Nb2TaAl in P4/mmm was studied in DFT-HSE06 (remark: doubtful: it includes the strain energy of another functional's geometry), where its formation energy from the elements equals -0.2 eV atom⁻¹. Within rSCAN, Hg₇Ag₂ in P3̄1m (remark: doubtful: it includes the strain energy of another functional's geometry) is found to have a formation energy from the elements of 0.1 eV atom⁻¹. SnSiGe₂ in Pmm2 was studied in MACE-MPA-0 (machine-learned potential), where its formation energy from the elements equals 0.1 eV atom⁻¹. AgCu₄NiSn₂ in Pmm2 was studied in MS1 (remark: doubtful: it includes the strain energy of another functional's geometry), where its formation energy from the elements equals 0.0 eV atom⁻¹. Within DFT-r2SCAN, MnCo₃Ga₂ in P3̄m1 is found to have a formation energy from the elements of -0.3 eV atom⁻¹. Within DFT-PBEsol, BaMgO₂ in P4/mmm is found to have a formation energy from the elements of -2.1 eV atom⁻¹. Ba₂HfGeO₆ in P4/mmm was studied in DFT (LDA), where its formation energy from the elements equals -3.2 eV atom⁻¹. Within DFT (LDA), In₂SnO in P6₃/mmc (remark: doubtful: it includes the strain energy of another functional's geometry) is found to have a formation energy from the elements of -0.6 eV atom⁻¹.